Within LAK on r²SCAN geometries, a Ga atom (bonded to 5 O; 3.49 Å from the defect) at interstitial H (charge -1; as H on metal; nearest metals Zn at 1.7 Å, Ga at 1.7 Å, Zn at 2.8 Å, Ga at 3.1 Å and Ga at 3.1 Å) in amorphous Ga-Zn mixed oxide with a molar Ga-to-Zn ratio of 5:1 (remark: such values missed their lab check; a learned potential made the glass; usually not the lowest form at this charge) is found to have a ⁷¹Ga C_Q of -14.6 MHz.

A Ga atom (neighbours O at 1.81, 1.82, 1.82 and 1.90 Å; nearest metal Ga at 2.67 Å; 2.28 Å from the defect) at interstitial H (charge +1; as a hydroxyl; nearest metals Ga at 2.3 Å, In at 2.6 Å, Ga at 2.7 Å, In at 2.9 Å and In at 2.9 Å) in amorphous In-Ga mixed oxide with a molar In-to-Ga ratio of 1:5 was studied in LAK on r²SCAN geometries (remark: such values missed their lab check; a learned potential made the glass; the sign means little, as η is near 1), where its ⁷¹Ga C_Q equals -20.5 MHz and its asymmetry parameter of the nuclear quadrupole interaction equals 0.98.

A Ga atom (bonded to 5 O; 3.21 Å from the defect) at an O vacancy (charge +2; the missing O was bonded to 3 In and 1 Ga; nearest metals In at 2.4 Å, In at 2.5 Å, In at 2.5 Å, Ga at 2.5 Å and Ga at 3.2 Å) in amorphous oxide with a metal composition of In:Ga:Zn = 1:4:1 was studied in HSE06 on r²SCAN geometries (remark: such values missed their lab check; a learned potential made the glass; includes a lasting rearrangement of the glass), where its ⁷¹Ga C_Q equals -31.6 MHz.

Within HSE06 on r²SCAN geometries, a Ga atom (bonded to 5 O at 1.86 to 2.02 Å) in amorphous oxide with a metal composition of In:Ga:Zn = 2:3:1 (pristine, quenched model 4) (remark: such values missed their lab check; a learned potential made the glass) is found to have a ⁷¹Ga C_Q of 9.2 MHz.